DFT results

YbAl2C2 (P-3m1, no. 164) / r²SCAN / total DOS at the Fermi energy calculated with SOC: 0.91 per eV per atom
CrNi2Pt (P4/mmm, no. 123) / r²SCAN / total DOS at the Fermi energy calculated with SOC: 0.88 per eV per atom / cohesive energy per atom with spin-orbit coupling (SOC): 4.60 eV/atom